DFT-HSE06 gives a Mo atom occupying an In lattice site in hexagonal InN (charge +3) (remark: from a small supercell, whose images affect the defect strongly) a distance from Mo to N (the nearest N) of 1.86 Å, a stretching force constant between Mo and N (the nearest N) of 17.4 eV/Å², a distance from Mo to N (the 2nd to 4th nearest N) of 1.88 Å and a stretching force constant between Mo and N (the 2nd to 4th nearest N) of 15.6 eV/Å².

r²SCAN ΔSCF on r²SCAN+rVV10 geometries gives an O atom (in C4H10O2Sb; bonded to C and Sb; one of 2 alike) of the adsorbed product of the step N-H* + Sb(OEt)3 → N-Sb(OEt)2* + EtOH on β-Si₃N₄(0001) surface with 6.0 NH₂ and 6.0 NH groups per nm² (coverage 0.67 per nm²) (remark: not checked against measurements; the product may have lower forms; less sure, as electrons probably drifted into a level that the hole pulls down) a core-level O 1s binding-energy shift (relative to O bonded to C and Sb in gaseous Sb(OEt)3) of -1.65 eV and a final-state (screening) part of the O 1s shift (relative to O bonded to C and Sb in gaseous Sb(OEt)3) of -1.01 eV.